First-principles data

Task: estimate the mBEEF result for MoS2 in Pa-3 (at 2 GPa) (remark: doubtful: it includes the strain energy of another functional's geometry).
Answer: enthalpy difference with respect to the octahedral 1T structure 176.2 meV atom⁻¹

Q: What does DFT (PBEsol) give for Sc5Ag4Li in P4/mmm (remark: without LO-TO splitting)?
A: The highest-frequency Γ mode without LO–TO splitting is 370 cm^-1.